Computed values

Formula & Space group & Functional & Remark & Ionization potential (semilocal DFT) [eV] & Semi-local DFT electron affinity (EA) [eV] \\
\hline
NaAcTe2(0001) surface & R-3m & r2SCAN+rVV10 & about 0.9 eV more on a face of like energy & 4.08 & 2.14 \\